Relaxed structures from a DFT study of Pd on Ta's site at the 1/2⟨111⟩ edge dislocation in Ta (Im-3m)

They can include metastable forms and reference structures, such as a clean host or a free molecule. Learned potentials proposed many of the starting structures, and made any amorphous part.

The defect in the dipole's cell (PdTa413), relaxed in PBEsol with the first 230 atoms held:
414
Lattice="32.7401 0 0 0.522 27.8847 -2.6796 0 0 8.0389" pbc="T T T"
Ta 11.855 17.828 -1.352
Ta 14.636 17.769 -1.359
Ta 6.124 22.392 -1.351
Ta 14.77 22.425 -1.352
Ta 9.01 22.459 -1.354
Ta 11.891 22.471 -1.352
Ta 20.839 26.683 -1.354
Ta 3.021 26.77 -1.357
Ta 6.016 26.922 -1.368
Ta 8.977 27.024 -1.365
Ta 6.289 17.736 -1.341
Ta 9.064 17.816 -1.35
Ta 17.841 26.846 -1.341
Ta 11.919 27.045 -1.347
Ta 14.866 26.98 -1.337
Ta 6.184 5.792 -0.051
Ta 9.29 5.956 -0.074
Ta 5.526 10.532 -0.064
Ta 8.22 10.731 -0.057
Ta 27.271 0.84 -0.009
Ta 24.329 0.877 -0.025
Ta 30.217 0.892 0.003
Ta 0.45 1.016 0.001
Ta 21.366 0.99 -0.026
Ta 18.372 1.148 -0.014
Ta 3.452 1.175 -0.011
Ta 6.456 1.334 -0.024
Ta 15.372 1.312 -0.002
Ta 9.433 1.44 -0.022
Ta 12.394 1.43 0
Ta 24.4 5.441 -0.013
Ta 27.278 5.415 -0.011
Ta 30.16 5.448 -0.01
Ta 0.31 5.53 -0.017
Ta 21.514 5.519 -0.007
Ta 3.221 5.647 -0.031
Ta 18.609 5.633 0.006
Ta 15.654 5.775 0.022
Ta 16.301 10.52 0.037
Ta 13.612 10.721 0.035
Ta 10.917 10.816 -0.008
Ta 8.166 15.443 -0.017
Ta 13.68 15.44 -0.005
Ta 10.923 15.487 -0.01
Ta 8.097 20.133 -0.005
Ta 13.757 20.134 -0.019
Ta 10.927 20.164 -0.012
Ta 5.075 24.625 -0.025
Ta 16.786 24.638 0.001
Ta 8.014 24.724 -0.022
Ta 13.852 24.733 -0.004
Ta 10.933 24.766 -0.014
Ta 12.561 5.95 0.053
Ta 7.46 8.271 1.176
Ta 10.058 8.4 1.231
Ta 26.304 3.124 1.326
Ta 29.222 3.143 1.336
Ta 23.382 3.18 1.318
Ta 32.152 3.226 1.341
Ta 20.44 3.291 1.316
Ta 2.375 3.358 1.334
Ta 17.459 3.445 1.331
Ta 5.379 3.523 1.317
Ta 14.437 3.62 1.349
Ta 8.407 3.675 1.308
Ta 11.422 3.705 1.332
Ta 2.052 7.918 1.29
Ta 4.8 8.064 1.252
Ta 7.261 13.045 1.297
Ta 10 13.134 1.318
Ta 15.557 17.735 1.316
Ta 7.211 17.77 1.335
Ta 9.994 17.827 1.328
Ta 12.784 17.816 1.326
Ta 7.087 22.419 1.327
Ta 15.732 22.398 1.326
Ta 9.971 22.469 1.326
Ta 12.85 22.462 1.329
Ta 1.018 26.662 1.331
Ta 4.022 26.824 1.318
Ta 18.84 26.792 1.334
Ta 15.854 26.941 1.343
Ta 7.006 26.964 1.311
Ta 9.959 27.041 1.319
Ta 12.899 27.032 1.338
Ta 17.931 8 1.388
Ta 15.235 8.176 1.435
Ta 15.479 12.982 1.357
Ta 12.756 13.113 1.352
Ta 12.629 8.385 1.503
Ta 4.202 5.692 2.644
Ta 7.202 5.856 2.614
Ta 10.363 5.958 2.646
Ta 6.424 10.602 2.617
Ta 9.121 10.777 2.63
Ta 28.251 0.848 2.677
Ta 22.357 0.944 2.652
Ta 25.311 0.855 2.658
Ta 31.204 0.927 2.684
Ta 1.449 1.067 2.677
Ta 19.371 1.094 2.661
Ta 4.454 1.229 2.664
Ta 16.371 1.258 2.674
Ta 7.45 1.376 2.654
Ta 13.385 1.398 2.68
Ta 10.42 1.453 2.664
Ta 25.359 5.426 2.667
Ta 28.238 5.42 2.67
Ta 22.477 5.488 2.669
Ta 31.122 5.47 2.668
Ta 1.277 5.566 2.659
Ta 19.581 5.592 2.681
Ta 16.645 5.724 2.694
Ta 13.601 5.907 2.734
Ta 17.199 10.456 2.713
Ta 14.51 10.66 2.716
Ta 11.815 10.803 2.696
Ta 6.336 15.366 2.664
Ta 14.595 15.405 2.675
Ta 9.084 15.467 2.664
Ta 11.843 15.481 2.672
Ta 6.216 20.083 2.682
Ta 9.04 20.15 2.671
Ta 14.699 20.112 2.657
Ta 11.871 20.161 2.666
Ta 17.771 24.595 2.679
Ta 6.058 24.664 2.655
Ta 8.988 24.746 2.66
Ta 14.828 24.707 2.678
Ta 11.906 24.763 2.67
Ta 8.321 8.349 3.827
Ta 5.696 8.124 3.917
Ta 27.276 3.122 4.009
Ta 21.424 3.248 3.995
Ta 24.357 3.154 4
Ta 30.196 3.165 4.017
Ta 0.395 3.265 4.02
Ta 3.371 3.411 4.008
Ta 18.457 3.39 4.005
Ta 6.389 3.582 3.99
Ta 15.448 3.561 4.022
Ta 9.412 3.696 3.997
Ta 12.428 3.689 4.02
Ta 2.975 7.963 3.957
Ta 10.906 8.393 4.021
Ta 5.456 12.93 3.983
Ta 16.379 12.921 4.033
Ta 8.17 13.087 3.979
Ta 10.92 13.139 4.009
Ta 13.668 13.081 4.038
Ta 8.136 17.797 4.011
Ta 10.925 17.831 4.008
Ta 13.711 17.797 4.004
Ta 5.159 22.36 4.012
Ta 8.049 22.442 4.005
Ta 13.809 22.446 4.009
Ta 16.695 22.367 4.003
Ta 10.931 22.473 4.006
Ta 2.019 26.716 4.007
Ta 19.839 26.737 4.01
Ta 5.021 26.875 3.994
Ta 16.845 26.896 4.022
Ta 7.993 26.998 3.992
Ta 10.939 27.048 4.005
Ta 13.882 27.01 4.021
Ta 18.849 7.953 4.055
Ta 16.126 8.109 4.093
Ta 13.497 8.335 4.184
Ta 26.291 0.843 5.343
Ta 23.344 0.906 5.332
Ta 20.37 1.039 5.337
Ta 17.372 1.202 5.349
Ta 5.456 1.284 5.339
Ta 8.444 1.413 5.335
Ta 26.318 5.417 5.347
Ta 29.198 5.43 5.35
Ta 23.439 5.462 5.347
Ta 32.085 5.498 5.346
Ta 2.246 5.605 5.333
Ta 5.189 5.74 5.317
Ta 8.249 5.922 5.276
Ta 4.627 10.466 5.299
Ta 7.32 10.672 5.3
Ta 10.018 10.806 5.327
Ta 7.25 15.409 5.342
Ta 10.004 15.482 5.346
Ta 12.814 20.15 5.343
Ta 15.638 20.085 5.333
Ta 9.983 20.16 5.349
Ta 4.088 24.581 5.337
Ta 7.038 24.697 5.336
Ta 9.961 24.76 5.342
Ta 29.233 0.866 5.36
Ta 32.195 0.968 5.363
Ta 2.45 1.121 5.352
Ta 11.407 1.449 5.353
Ta 14.378 1.357 5.36
Ta 20.549 5.554 5.356
Ta 17.63 5.677 5.368
Ta 14.644 5.837 5.394
Ta 11.507 5.959 5.377
Ta 15.404 10.589 5.397
Ta 12.712 10.77 5.39
Ta 15.508 15.362 5.352
Ta 12.762 15.465 5.354
Ta 7.156 20.11 5.358
Ta 15.805 24.675 5.359
Ta 12.879 24.753 5.352
Ta 9.189 8.391 6.52
Ta 3.892 8.011 6.624
Ta 6.586 8.191 6.572
Ta 25.331 3.135 6.682
Ta 28.249 3.129 6.692
Ta 22.405 3.211 6.675
Ta 31.172 3.193 6.699
Ta 1.382 3.31 6.697
Ta 19.451 3.338 6.679
Ta 4.373 3.466 6.682
Ta 16.456 3.501 6.696
Ta 7.401 3.637 6.664
Ta 10.419 3.708 6.684
Ta 13.432 3.663 6.708
Ta 19.771 7.909 6.722
Ta 6.357 12.991 6.659
Ta 14.575 13.037 6.719
Ta 9.083 13.117 6.666
Ta 11.839 13.132 6.7
Ta 17.023 8.051 6.76
Ta 14.357 8.252 6.83
Ta 11.758 8.401 6.805
Ta 25.491 17.111 -1.393
Ta 22.813 17.294 -1.405
Ta 20.111 17.489 -1.388
Ta 17.39 17.65 -1.373
Ta 26.725 21.912 -1.38
Ta 23.574 22.043 -1.398
Ta 20.582 22.205 -1.373
Ta 17.661 22.332 -1.36
Ta 26.805 26.433 -1.357
Ta 23.837 26.525 -1.364
Ta 28.182 17.084 -1.332
Ta 30.873 17.225 -1.325
Ta 0.832 17.426 -1.302
Ta 3.541 17.599 -1.324
Ta 29.973 21.971 -1.279
Ta 33.019 22.149 -1.322
Ta 3.221 22.284 -1.338
Ta 29.766 26.476 -1.338
Ta 32.755 26.607 -1.343
Ta 24.717 19.536 -0.184
Ta 22.086 19.773 -0.093
Ta 19.362 19.93 -0.059
Ta 24.495 10.093 -0.009
Ta 27.282 10.063 -0.012
Ta 30.071 10.096 -0.015
Ta 21.732 10.195 0.004
Ta 32.834 10.2 -0.029
Ta 2.826 10.346 -0.048
Ta 19 10.338 0.021
Ta 24.552 14.815 -0.032
Ta 27.286 14.754 -0.012
Ta 30.022 14.815 0.008
Ta 21.832 14.968 -0.035
Ta 32.742 14.967 0.01
Ta 2.706 15.148 0.001
Ta 19.13 15.146 -0.025
Ta 5.425 15.316 -0.012
Ta 16.417 15.312 -0.01
Ta 27.294 19.476 -0.014
Ta 2.487 19.925 0.036
Ta 5.277 20.05 0.007
Ta 16.575 20.053 -0.03
Ta 25.785 24.194 -0.024
Ta 28.8 24.188 0.001
Ta 22.766 24.321 -0.027
Ta 31.822 24.308 0.006
Ta 2.1 24.48 -0.012
Ta 19.755 24.495 -0.009
Ta 32.501 19.767 0.072
Ta 29.87 19.53 0.163
Ta 26.338 7.728 1.33
Ta 29.169 7.741 1.323
Ta 23.51 7.777 1.338
Ta 31.993 7.807 1.314
Ta 26.368 12.415 1.329
Ta 29.125 12.421 1.327
Ta 23.609 12.481 1.318
Ta 31.871 12.529 1.331
Ta 20.887 12.631 1.331
Ta 1.85 12.69 1.32
Ta 18.181 12.798 1.345
Ta 4.556 12.867 1.308
Ta 26.394 17.084 1.305
Ta 23.707 17.228 1.303
Ta 21.01 17.429 1.281
Ta 4.455 17.649 1.35
Ta 18.304 17.6 1.301
Ta 24.606 21.978 1.259
Ta 21.568 22.16 1.302
Ta 4.192 22.323 1.336
Ta 18.631 22.293 1.315
Ta 27.79 26.431 1.333
Ta 24.827 26.486 1.315
Ta 30.758 26.512 1.342
Ta 21.841 26.626 1.321
Ta 20.701 7.87 1.352
Ta 29.085 17.109 1.369
Ta 31.768 17.291 1.383
Ta 1.733 17.487 1.367
Ta 27.85 21.911 1.357
Ta 31.01 22.034 1.378
Ta 1.268 22.196 1.351
Ta 25.576 19.512 2.49
Ta 1.009 10.245 2.646
Ta 3.727 10.405 2.624
Ta 22.741 14.914 2.647
Ta 20.028 15.085 2.65
Ta 22.978 19.7 2.57
Ta 20.278 19.887 2.607
Ta 17.508 20.017 2.643
Ta 23.775 24.263 2.648
Ta 25.422 10.075 2.669
Ta 28.212 10.065 2.668
Ta 30.994 10.126 2.662
Ta 22.649 10.154 2.68
Ta 19.905 10.286 2.694
Ta 28.204 14.74 2.668
Ta 25.448 14.771 2.653
Ta 30.927 14.857 2.693
Ta 0.907 15.027 2.686
Ta 3.611 15.206 2.676
Ta 17.321 15.259 2.665
Ta 0.662 19.827 2.738
Ta 3.412 19.97 2.704
Ta 26.789 24.174 2.665
Ta 29.803 24.208 2.689
Ta 20.755 24.439 2.665
Ta 32.833 24.368 2.679
Ta 3.096 24.532 2.662
Ta 28.144 19.454 2.782
Ta 30.726 19.614 2.813
Ta 27.281 7.726 4.008
Ta 0.189 7.842 3.989
Ta 21.634 7.835 4.025
Ta 24.451 7.755 4.014
Ta 30.111 7.759 4.001
Ta 27.283 12.407 4.007
Ta 24.531 12.457 4.002
Ta 30.036 12.458 4.011
Ta 21.792 12.579 4.006
Ta 32.777 12.582 4.007
Ta 2.752 12.747 3.995
Ta 19.082 12.741 4.02
Pd 27.286 17.02 4.006
Ta 24.59 17.168 3.97
Ta 29.987 17.166 4.046
Ta 21.902 17.364 3.96
Ta 2.639 17.545 4.042
Ta 19.206 17.546 3.975
Ta 5.368 17.695 4.024
Ta 16.477 17.695 3.991
Ta 25.656 21.923 3.953
Ta 22.557 22.107 3.977
Ta 32.029 22.098 4.042
Ta 2.248 22.241 4.026
Ta 19.602 22.251 3.991
Ta 28.776 26.445 4.019
Ta 25.818 26.452 3.996
Ta 22.841 26.572 3.998
Ta 31.754 26.556 4.02
Ta 32.68 17.36 4.058
Ta 28.925 21.92 4.063
Ta 26.444 19.453 5.232
Ta 23.861 19.62 5.206
Ta 26.353 10.064 5.347
Ta 29.143 10.076 5.345
Ta 31.917 10.158 5.335
Ta 1.92 10.294 5.319
Ta 26.369 14.74 5.346
Ta 23.647 14.857 5.323
Ta 20.928 15.027 5.329
Ta 18.227 15.203 5.339
Ta 21.185 19.834 5.279
Ta 18.438 19.975 5.312
Ta 24.784 24.216 5.328
Ta 21.758 24.383 5.339
Ta 23.572 10.122 5.353
Ta 20.817 10.238 5.367
Ta 18.098 10.395 5.388
Ta 29.124 14.77 5.362
Ta 31.833 14.913 5.367
Ta 1.807 15.086 5.365
Ta 4.518 15.263 5.351
Ta 31.607 19.693 5.449
Ta 1.569 19.881 5.41
Ta 4.343 20.013 5.373
Ta 27.795 24.172 5.352
Ta 30.812 24.252 5.37
Ta 1.097 24.424 5.353
Ta 18.761 24.546 5.355
Ta 29.008 19.511 5.525
Ta 25.393 7.739 6.692
Ta 28.224 7.729 6.685
Ta 22.569 7.802 6.701
Ta 31.052 7.782 6.677
Ta 1.122 7.878 6.661
Ta 25.442 12.421 6.686
Ta 28.199 12.415 6.684
Ta 22.697 12.527 6.683
Ta 30.959 12.483 6.696
Ta 0.944 12.634 6.683
Ta 19.982 12.685 6.694
Ta 3.653 12.805 6.67
Ta 17.279 12.858 6.708

The defect in the dipole's cell (PdTa413), relaxed in PBEsol with the first 232 atoms held:
414
Lattice="32.7401 0 0 0.522 27.8847 -2.6796 0 0 8.0389" pbc="T T T"
Ta 25.494 17.116 -1.394
Ta 26.711 21.93 -1.378
Ta 26.803 26.438 -1.357
Ta 23.833 26.528 -1.364
Ta 3.021 26.77 -1.357
Ta 28.187 17.083 -1.33
Ta 30.885 17.22 -1.304
Ta 0.838 17.426 -1.303
Ta 29.965 21.97 -1.281
Ta 33.022 22.151 -1.322
Ta 29.767 26.477 -1.339
Ta 32.755 26.607 -1.344
Ta 24.707 19.549 -0.19
Ta 6.184 5.792 -0.051
Ta 9.29 5.956 -0.074
Ta 5.526 10.532 -0.064
Ta 27.271 0.84 -0.009
Ta 24.329 0.877 -0.025
Ta 30.217 0.892 0.003
Ta 0.45 1.016 0.001
Ta 21.366 0.99 -0.026
Ta 3.452 1.175 -0.011
Ta 24.4 5.441 -0.013
Ta 27.278 5.415 -0.011
Ta 30.16 5.448 -0.01
Ta 0.31 5.53 -0.017
Ta 21.514 5.519 -0.007
Ta 3.221 5.647 -0.031
Ta 18.609 5.633 0.006
Ta 15.654 5.775 0.022
Ta 24.496 10.09 -0.008
Ta 27.282 10.057 -0.012
Ta 30.071 10.093 -0.016
Ta 21.73 10.191 0.004
Ta 32.836 10.195 -0.029
Ta 2.827 10.346 -0.049
Ta 18.999 10.337 0.022
Ta 27.287 14.749 -0.013
Ta 24.538 14.805 -0.042
Ta 30.036 14.803 0.017
Ta 32.749 14.962 0.012
Ta 27.296 19.495 -0.019
Ta 25.784 24.198 -0.024
Ta 28.8 24.193 -0.001
Ta 31.823 24.31 0.005
Ta 2.1 24.481 -0.013
Ta 12.561 5.95 0.053
Ta 32.509 19.768 0.077
Ta 29.882 19.544 0.167
Ta 7.46 8.271 1.176
Ta 10.058 8.4 1.231
Ta 26.304 3.124 1.326
Ta 29.222 3.143 1.336
Ta 23.382 3.18 1.318
Ta 32.152 3.226 1.341
Ta 20.44 3.291 1.316
Ta 2.375 3.358 1.334
Ta 17.459 3.445 1.331
Ta 5.379 3.523 1.317
Ta 14.437 3.62 1.349
Ta 8.407 3.675 1.308
Ta 11.422 3.705 1.332
Ta 26.337 7.727 1.329
Ta 29.168 7.74 1.324
Ta 23.509 7.775 1.338
Ta 31.992 7.807 1.313
Ta 2.052 7.918 1.29
Ta 4.8 8.064 1.252
Ta 26.363 12.407 1.323
Ta 29.122 12.422 1.332
Ta 23.611 12.481 1.321
Ta 31.87 12.525 1.331
Ta 1.853 12.686 1.319
Ta 26.391 17.084 1.301
Ta 24.613 21.978 1.26
Ta 27.791 26.436 1.332
Ta 24.826 26.488 1.315
Ta 30.761 26.514 1.341
Ta 1.018 26.662 1.331
Ta 20.7 7.869 1.353
Ta 17.931 8 1.388
Ta 15.235 8.176 1.435
Ta 29.084 17.113 1.366
Ta 31.781 17.29 1.379
Ta 1.737 17.488 1.371
Ta 27.856 21.93 1.352
Ta 31.011 22.037 1.38
Ta 1.268 22.199 1.351
Ta 12.629 8.385 1.503
Ta 25.575 19.501 2.494
Ta 4.202 5.692 2.644
Ta 7.202 5.856 2.614
Ta 10.363 5.958 2.646
Ta 1.011 10.242 2.645
Ta 3.728 10.404 2.624
Ta 6.424 10.602 2.617
Ta 25.45 14.774 2.645
Ta 23.775 24.265 2.647
Ta 28.251 0.848 2.677
Ta 22.357 0.944 2.652
Ta 25.311 0.855 2.658
Ta 31.204 0.927 2.684
Ta 1.449 1.067 2.677
Ta 4.454 1.229 2.664
Ta 25.359 5.426 2.667
Ta 28.238 5.42 2.67
Ta 22.477 5.488 2.669
Ta 31.122 5.47 2.668
Ta 1.277 5.566 2.659
Ta 19.581 5.592 2.681
Ta 16.645 5.724 2.694
Ta 13.601 5.907 2.734
Ta 25.423 10.071 2.669
Ta 28.213 10.061 2.667
Ta 30.996 10.12 2.661
Ta 22.649 10.151 2.679
Ta 19.905 10.285 2.695
Ta 28.207 14.755 2.678
Ta 30.944 14.846 2.698
Ta 0.909 15.026 2.688
Ta 0.666 19.828 2.743
Ta 26.79 24.183 2.664
Ta 29.805 24.215 2.688
Ta 32.833 24.369 2.678
Ta 28.145 19.488 2.77
Ta 30.743 19.623 2.818
Ta 8.321 8.349 3.827
Ta 5.696 8.124 3.917
Ta 25.653 21.937 3.944
Ta 27.276 3.122 4.009
Ta 21.424 3.248 3.995
Ta 24.357 3.154 4
Ta 30.196 3.165 4.017
Ta 0.395 3.265 4.02
Ta 3.371 3.411 4.008
Ta 18.457 3.39 4.005
Ta 6.389 3.582 3.99
Ta 15.448 3.561 4.022
Ta 9.412 3.696 3.997
Ta 12.428 3.689 4.02
Ta 27.281 7.724 4.008
Ta 0.189 7.84 3.988
Ta 21.633 7.833 4.026
Ta 24.45 7.754 4.015
Ta 30.111 7.757 4.001
Ta 2.975 7.963 3.957
Ta 10.906 8.393 4.021
Ta 24.526 12.447 4
Ta 27.283 12.402 4.006
Ta 30.04 12.447 4.013
Ta 21.789 12.573 4.006
Ta 32.78 12.575 4.008
Ta 2.755 12.745 3.994
Ta 27.288 17.072 4.005
Ta 24.593 17.164 3.961
Ta 32.027 22.1 4.046
Ta 28.777 26.449 4.018
Ta 25.816 26.456 3.996
Ta 22.84 26.574 3.997
Ta 31.755 26.557 4.019
Ta 2.019 26.716 4.007
Ta 18.849 7.953 4.055
Ta 16.126 8.109 4.093
Ta 29.986 17.161 4.052
Ta 32.679 17.36 4.059
Ta 28.924 21.933 4.071
Ta 13.497 8.335 4.184
Ta 26.445 19.487 5.234
Ta 26.291 0.843 5.343
Ta 23.344 0.906 5.332
Ta 20.37 1.039 5.337
Ta 26.318 5.417 5.347
Ta 29.198 5.43 5.35
Ta 23.439 5.462 5.347
Ta 32.085 5.498 5.346
Ta 2.246 5.605 5.333
Ta 5.189 5.74 5.317
Ta 8.249 5.922 5.276
Ta 26.352 10.06 5.348
Ta 29.143 10.073 5.346
Ta 31.918 10.155 5.336
Ta 1.921 10.292 5.318
Ta 4.627 10.466 5.299
Ta 23.631 14.848 5.316
Ta 26.367 14.756 5.335
Ta 24.78 24.224 5.327
Ta 29.233 0.866 5.36
Ta 32.195 0.968 5.363
Ta 2.45 1.121 5.352
Ta 20.549 5.554 5.356
Ta 17.63 5.677 5.368
Ta 14.644 5.837 5.394
Ta 11.507 5.959 5.377
Ta 23.571 10.117 5.355
Ta 20.815 10.236 5.369
Ta 29.124 14.773 5.369
Ta 31.848 14.901 5.376
Ta 1.809 15.088 5.364
Ta 27.793 24.181 5.35
Ta 30.811 24.254 5.37
Ta 1.099 24.425 5.352
Ta 29.014 19.499 5.517
Ta 31.619 19.701 5.46
Ta 9.189 8.391 6.52
Ta 3.892 8.011 6.624
Ta 6.586 8.191 6.572
Ta 25.331 3.135 6.682
Ta 28.249 3.129 6.692
Ta 22.405 3.211 6.675
Ta 31.172 3.193 6.699
Ta 1.382 3.31 6.697
Ta 19.451 3.338 6.679
Ta 4.373 3.466 6.682
Ta 16.456 3.501 6.696
Ta 7.401 3.637 6.664
Ta 10.419 3.708 6.684
Ta 13.432 3.663 6.708
Ta 25.393 7.737 6.691
Ta 28.225 7.728 6.686
Ta 22.569 7.802 6.701
Ta 31.052 7.78 6.677
Ta 1.123 7.877 6.66
Ta 19.771 7.909 6.722
Ta 25.444 12.422 6.681
Ta 28.203 12.407 6.689
Ta 22.698 12.524 6.682
Ta 30.956 12.482 6.692
Ta 0.948 12.629 6.683
Ta 3.656 12.804 6.67
Ta 17.023 8.051 6.76
Ta 14.357 8.252 6.83
Ta 11.758 8.401 6.805
Ta 22.801 17.295 -1.402
Ta 20.105 17.492 -1.395
Ta 17.378 17.657 -1.38
Ta 14.641 17.765 -1.356
Ta 23.567 22.047 -1.4
Ta 20.572 22.209 -1.375
Ta 17.648 22.326 -1.366
Ta 9.027 22.448 -1.351
Ta 20.838 26.682 -1.353
Ta 6.017 26.921 -1.369
Ta 8.98 27.018 -1.367
Ta 3.547 17.599 -1.321
Ta 6.292 17.737 -1.336
Ta 9.078 17.821 -1.346
Ta 11.859 17.823 -1.347
Ta 3.226 22.285 -1.336
Ta 6.13 22.391 -1.346
Ta 14.772 22.426 -1.348
Ta 11.89 22.467 -1.347
Ta 17.839 26.843 -1.341
Ta 11.92 27.041 -1.349
Ta 14.865 26.975 -1.336
Ta 8.22 10.731 -0.056
Ta 22.077 19.776 -0.1
Ta 19.353 19.933 -0.062
Ta 16.565 20.051 -0.053
Ta 18.371 1.146 -0.013
Ta 6.457 1.332 -0.025
Ta 15.37 1.309 -0.002
Ta 9.435 1.437 -0.023
Ta 12.394 1.427 0
Ta 16.301 10.522 0.037
Ta 13.612 10.723 0.034
Ta 10.918 10.819 -0.007
Ta 21.824 14.965 -0.038
Ta 2.711 15.147 0.002
Ta 19.124 15.148 -0.027
Ta 5.427 15.319 -0.011
Ta 16.419 15.311 -0.007
Ta 8.166 15.446 -0.016
Ta 10.923 15.493 -0.008
Ta 13.676 15.452 -0.008
Ta 2.493 19.928 0.039
Ta 5.286 20.051 0.012
Ta 8.111 20.131 -0.004
Ta 13.757 20.131 -0.009
Ta 10.926 20.16 0
Ta 22.761 24.322 -0.027
Ta 19.75 24.494 -0.009
Ta 5.079 24.623 -0.024
Ta 16.788 24.642 0.007
Ta 8.019 24.72 -0.021
Ta 13.847 24.718 -0.01
Ta 10.939 24.757 -0.014
Ta 20.883 12.626 1.33
Ta 18.177 12.801 1.345
Ta 4.557 12.866 1.307
Ta 7.264 13.047 1.298
Ta 10.001 13.137 1.317
Ta 23.694 17.224 1.279
Ta 21.003 17.431 1.28
Ta 18.296 17.603 1.296
Ta 15.547 17.747 1.312
Ta 7.217 17.772 1.34
Ta 10.006 17.838 1.333
Ta 12.785 17.826 1.327
Ta 21.56 22.16 1.301
Ta 4.197 22.323 1.338
Ta 18.618 22.291 1.312
Ta 7.097 22.417 1.331
Ta 12.85 22.443 1.329
Ta 15.714 22.388 1.325
Ta 9.988 22.457 1.328
Ta 21.839 26.625 1.322
Ta 4.024 26.823 1.319
Ta 18.836 26.789 1.335
Ta 15.851 26.939 1.345
Ta 7.01 26.961 1.311
Ta 9.961 27.037 1.318
Ta 12.9 27.024 1.338
Ta 15.477 12.987 1.357
Ta 12.756 13.122 1.351
Ta 4.458 17.651 1.353
Ta 9.123 10.779 2.63
Ta 22.726 14.903 2.638
Ta 20.025 15.09 2.649
Ta 22.969 19.71 2.558
Ta 20.268 19.886 2.603
Ta 17.493 20.015 2.644
Ta 14.699 20.107 2.648
Ta 19.372 1.094 2.662
Ta 16.37 1.257 2.674
Ta 7.45 1.376 2.653
Ta 13.385 1.396 2.68
Ta 10.42 1.45 2.665
Ta 17.199 10.456 2.713
Ta 14.51 10.662 2.715
Ta 11.816 10.805 2.696
Ta 3.615 15.207 2.677
Ta 17.321 15.263 2.665
Ta 6.338 15.368 2.667
Ta 14.595 15.412 2.672
Ta 9.08 15.465 2.66
Ta 11.845 15.493 2.676
Ta 3.417 19.972 2.707
Ta 6.221 20.083 2.687
Ta 9.048 20.147 2.695
Ta 11.871 20.157 2.658
Ta 20.748 24.438 2.665
Ta 3.099 24.532 2.662
Ta 17.764 24.59 2.68
Ta 6.063 24.663 2.655
Ta 8.986 24.749 2.654
Ta 11.911 24.747 2.674
Ta 14.821 24.7 2.678
Ta 19.078 12.741 4.02
Ta 5.456 12.931 3.983
Ta 16.377 12.926 4.034
Ta 8.171 13.087 3.98
Ta 10.92 13.143 4.01
Ta 13.666 13.089 4.038
Ta 21.902 17.365 3.958
Ta 2.64 17.546 4.045
Ta 19.204 17.55 3.969
Ta 5.374 17.696 4.027
Ta 16.462 17.702 3.989
Ta 8.149 17.801 4.019
Ta 10.921 17.827 4.006
Ta 13.708 17.79 4
Ta 22.555 22.11 3.972
Ta 2.251 22.243 4.027
Ta 19.593 22.251 3.986
Ta 5.166 22.361 4.014
Ta 8.062 22.436 4.011
Ta 13.81 22.445 4.005
Ta 16.677 22.358 4
Ta 10.928 22.474 4.005
Ta 19.838 26.735 4.012
Ta 5.022 26.874 3.994
Ta 16.843 26.891 4.025
Ta 7.995 26.996 3.993
Ta 10.94 27.042 4.004
Ta 13.881 27.007 4.022
Ta 23.845 19.631 5.202
Ta 5.457 1.284 5.338
Ta 8.445 1.411 5.334
Ta 7.321 10.673 5.3
Ta 10.02 10.808 5.326
Ta 20.924 15.029 5.325
Ta 18.222 15.208 5.338
Ta 7.253 15.412 5.344
Ta 10.009 15.492 5.348
Ta 21.18 19.835 5.272
Ta 18.428 19.975 5.309
Pd 12.812 20.145 5.344
Ta 15.638 20.081 5.327
Ta 21.753 24.383 5.338
Ta 4.092 24.58 5.338
Ta 7.044 24.693 5.337
Ta 9.973 24.745 5.343
Ta 17.372 1.203 5.35
Ta 11.408 1.447 5.354
Ta 14.378 1.355 5.36
Ta 18.096 10.395 5.388
Ta 15.404 10.591 5.397
Ta 12.712 10.773 5.39
Ta 4.52 15.264 5.352
Ta 15.503 15.372 5.351
Ta 12.763 15.477 5.354
Ta 1.576 19.88 5.411
Ta 4.348 20.014 5.378
Ta 7.162 20.11 5.362
Ta 9.979 20.156 5.357
Ta 18.752 24.544 5.355
Ta 12.878 24.731 5.352
Ta 15.792 24.661 5.359
Ta 19.98 12.683 6.694
Ta 17.279 12.859 6.707
Ta 6.358 12.992 6.659
Ta 14.575 13.043 6.717
Ta 9.085 13.121 6.665
Ta 11.84 13.139 6.699
